First-principles data

Ti6ReOs4Bi (P4/nmm) was studied in DFT (r2SCAN), where its magnetic moment equals 0.00 μB per atom. VO2F·H2O (P1) was studied in r2SCAN+rVV10, where its magnetic moment equals 0.00 μB per atom. Li7MgCd4GaGe3O16 (P1) was studied in DFT (r2SCAN), where its magnetic moment equals 0.00 μB per atom. Within DFT (r2SCAN), Zr7SnO16 (#2) is found to have a magnetic moment of 0.00 μB per atom. Within hybrid DFT (HSE06), InAl(BO3)2 (R-3) is found to have a magnetic moment of 0.00 μB per atom. CuHf2Ge2Se6 (#31) was studied in r2SCAN+D4, where its magnetic moment equals 0.00 μB per atom. Within DFT (r2SCAN), Gd17BiO27 (#143) (remark: the magnetic order is undecided) is found to have a magnetic moment of 0.16 μB per atom. cotunnite-type europous fluoride was studied in DFT (r2SCAN) (remark: the magnetic order is undecided), where its magnetic moment equals 2.33 μB per atom. YHfTi2Ta3N10 (Amm2) was studied in DFT (r2SCAN), where its magnetic moment equals 0.00 μB per atom. Within r2SCAN+D4, Ni3CrMoO8(SO4) (P-1) is found to have a magnetic moment of 0.00 μB per atom. ScHfN2 (#164) was studied in DFT (r2SCAN), where its magnetic moment equals 0.00 μB per atom. Within DFT (r2SCAN), LiRhAl2 (#164) is found to have a magnetic moment of 0.00 μB per atom.